Calculations on a surface W atom (bonded to 10 W, and to N of the adsorbate; 0.1 Å above the adsorbate-free surface's top heavy atom; one of 4 alike) beside the adsorbed product of the step N2H4 → NH2* + NH2* (N2H4 dissociates at its N-N bond) on bare W(110) (coverage 0.88 per nm²) with r2SCAN+rVV10 (remark: the product may have lower forms) yield a minimum bond distance r$_{min}$(W–W) of 2.67 angstrom, a length of the longest tungsten–tungsten bond of 3.24 angstrom and a length of the W-N bond to the adsorbed species of 2.17 angstrom.